First-principles data

rubidium chlorochromate(100) surface (#14), terminated by Cl over CrO by r2SCAN => Cl surface-atom displacement along the outward normal, referenced to the slab center 0.01 Å
Dy4MgRh(110) surface (#216), terminated by Mg over Rh, 5 Dy and Dy6Mg2Rh2 by r2SCAN => Mg surface-atom displacement along the outward normal, referenced to the slab center -0.08 Å
RbUO3Cl (P21/m), (101) surface, ending in Cl (out of UCl) over O, U (out of UCl) and O by r2SCAN => Cl surface-atom displacement along the outward normal, referenced to the slab center -0.16 Å
CaCuIn2(010) surface (#63), terminated by Ca over 2 In by r2SCAN => Ca surface-atom displacement along the outward normal, referenced to the slab center -0.11 Å
Ca2(O2)F2(001) surface (#12), terminated by F over Ca by r2SCAN => F surface-atom displacement along the outward normal, referenced to the slab center 0.01 Å
CH3CoNa3O7P2(001) surface (#11), terminated by 2 Na over O by r2SCAN+rVV10 => Na surface-atom displacement along the outward normal, referenced to the slab center -0.63 Å
Pt5ZnAs(100) surface (#123), terminated by a half layer of Pt2Zn over Pt3As by r2SCAN => Pt surface-atom displacement along the outward normal, referenced to the slab center -0.15 Å, Zn surface-atom displacement along the outward normal, referenced to the slab center 0.05 Å
SrPdIn(101) surface (#62), terminated by SrPd over Sr by r2SCAN => Pd surface-atom displacement along the outward normal, referenced to the slab center -0.31 Å, Sr surface-atom displacement along the outward normal, referenced to the slab center 0.04 Å
Ba6Mg7F26 (Immm), (123) surface, ending in F over 2 F, F, 2 F, MgF5, Mg and Ba3Mg2F2 by r2SCAN => F surface-atom displacement along the outward normal, referenced to the slab center -0.33 Å
MgNiGe(101) surface (#62), terminated by Mg2Ge over Ni by r2SCAN => Mg surface-atom displacement along the outward normal, referenced to the slab center -0.10 Å, Ge surface-atom displacement along the outward normal, referenced to the slab center -0.04 Å
Sc3C (R-3m), (10-11) surface, ending in half a plane of Sc over Sc and C by r2SCAN => Sc surface-atom displacement along the outward normal, referenced to the slab center -0.41 Å
HfTeSe (C2/m), (100) surface, ending in Te over Se by r2SCAN+rVV10 => Te surface-atom displacement along the outward normal, referenced to the slab center 0.01 Å